First-principles data

Formula  Space group  System  Functional  Remark  Result
Nd3Pt2In3  P-62m  -  SevenNet-0 (machine-learned potential)  without LO-TO splitting  top zone-centre optical mode 133 cm⁻¹
SnCr2NiO6  R3  -0.75% (11-20) biaxial strain  PBEsol  -  calculated energy gap 0.99 eV
SnCu2MgS4  P-42m  -  LDA  -  hole effective mass (harmonic mean over directions) 0.302 mₑ
Ti2In2O7  C2/m  -  HSE06  -  calculated lowest direct band-gap energy E_dir 4.885 eV
Cs2InCrCl6  Fm-3m  -  LDA  not the ground state  calculated energy gap 0.82 eV
Nb4Ta5  Fmmm  -0.75% [010] uniaxial strain  HSE06  -  density of electronic states g(E) within roughly 0.2 eV on either side of the Fermi level 1.039 states/eV per atom; strain energy per atom 0.587 meV/atom; uniaxial tensile stress (negative in compression) -1.339 GPa
Al4ZnAs4S  R3m  -  r²SCAN  -  elastic stiffness c13 37.69 GPa; elastic stiffness c33 150.4 GPa; elastic stiffness c44 37.66 GPa; VRH Poisson's ratio 0.260; polycrystalline longitudinal sound velocity 5.919 km/s; speed of sound (shear waves, polycrystal) 3.371 km/s
Zr3Hf2N4  P-3m1  +3% (0001) biaxial strain  LDA  doubtful: the average over energy may be far from the value at the Fermi level itself, and can even change the other way  density of electronic states g(E) within roughly 0.2 eV on either side of the Fermi level 0.523 states/eV per atom
Au2CO3  P21/m  -  LDA  doubtful: it includes the strain energy of another functional's geometry  formation energy from the elements -0.58 eV atom⁻¹
InPtLaO6  P312  same cell size and shape as LaPtAlO6  r²SCAN  -  calculated energy gap 0.00 eV
Al5PtRu5Nb  I-4m2  -  SevenNet-l3i5 (machine-learned potential)  without LO-TO splitting  top zone-centre optical mode 350 cm⁻¹
C6Br4O6Ru2  C2/m  at 8 gigapascals  r²SCAN+D3(BJ)-ATM  -  volume per atom 15.1 Å³ per atom
Ni4TiZrHfAs3P  Pm  +1% (001) biaxial strain  PBEsol+DMFT  -  calculated energy gap 0.00 eV
Au3Pd4V  Fmmm  -2% (001) biaxial strain  PET-OMat-S (machine-learned potential)  -  volume per atom 15.8 Å³ per atom
SnIn3Au3Co  Pmm2  ferromagnetic (001) planes stacked antiferromagnetically  PBEsol  -  net spin moment 0.00 μB/atom
MnFe14Si  Cmmm  -  r²SCAN  -  net spin moment 2.24 μB/atom